DFT results

Within DFT (PBEsol), RbKAuSb [#40] is found to have an effective mass of electrons of 0.36 m0.

Sr2RuH6 [#225] was studied in DFT (PBEsol), where its effective mass of electrons equals 0.70 m0.

Within DFT-LDA, Sn2HfSiO8 [#12] is found to have an effective mass of electrons of 0.30 m0.

Pb2Sn2MgTe5 [#160] was studied in HSE06 hybrid DFT, where its effective mass of electrons equals 0.14 m0.

Within DFT (PBEsol), ScGa4N5 [#119] is found to have an effective mass of electrons of 0.21 m0.

CuNCO [#63] was studied in PBEsol+D3(BJ), where its effective mass of electrons equals 0.57 m0.

CsRb2TlCl4 [#139] was studied in DFT (PBEsol), where its effective mass of electrons equals 0.71 m0.

Within DFT-LDA, Mg2La2CuAgP4 [Cm] (remark: doubtful) is found to have an effective mass of electrons of 0.49 m0.